First-principles data

formula; symmetry; case; method; result
Rh4Ir6NiRu; P-1; -; PBEsol; "density 17.61 g/cm^3; mean nearest-neighbour distance 2.643 angstrom; lattice parameter a 4.645 angstrom; cell parameter along the b axis 5.353 angstrom; c lattice constant 7.063 angstrom; mean distance d_avg of the 12 nearest atoms from the Ir site 2.682 angstrom"
BaCa2Ag3O6; C2/m, #12; -; r2SCAN; "density 6.043 g/cm^3; mean nearest-neighbour distance 2.200 angstrom; lattice parameter a 9.088 angstrom; cell parameter along the b axis 5.920 angstrom; c lattice constant 6.680 angstrom; cell angle beta (conventional cell) 103.0 deg"
LaTaO4; I4_1/a, #88; under 20 GPa pressure; HSE06; theoretical bandgap energy 6.06 eV
V2AuAl; I4/mmm, #139; -; PET-MAD-S 1.6 (machine-learned potential); "elastic stiffness constant C44 108.0 GPa; ν_VRH 0.298"
Pb2SSe; R-3m; -; PBEsol; mean atomic volume 27.0 Å3/atom
LaYAl2O6; Imm2, #44; -; SevenNet-0 (machine-learned potential); mean atomic volume 10.8 Å3/atom
Ti3Nb3Ge2Si; P-62m, #189; -; r2SCAN; "optical reflectance for 589 nm light 62.88 %; real refractive index (589 nm) 3.161; extinction coefficient at 589 nm 4.092; real refractive index (193 nm) 1.934; extinction coefficient at 193 nm 2.366"
rhombohedral perovskite LaCuO3; -; ε = -3% along [0001], all other strain components zero; r2SCAN; "optical reflectance for 589 nm light 43.83 %; real refractive index (589 nm) 1.217; extinction coefficient at 589 nm 1.937; real refractive index (193 nm) 2.281; extinction coefficient at 193 nm 1.056"